r2SCAN+rVV10 gives In₂Se₃ (R3m) an E_exf of 20.3 meV/Å^2 and an E_exf (no vdW term) of 6.6 meV/Å^2.
r2SCAN+D4 predicts that Te6S3O20 (Pm) has an E_exf of 34.6 meV/Å^2 and an E_exf (no vdW term) of 21.3 meV/Å^2.
r2SCAN+D4 predicts that Ta₃S₂ (I4/mmm) has an E_exf of 26.3 meV/Å^2 and an E_exf (no vdW term) of 9.6 meV/Å^2.
r2SCAN+rVV10 predicts that Zr3Te4 (P-3m1) has an E_exf of 28.9 meV/Å^2 and an E_exf (no vdW term) of 9.3 meV/Å^2.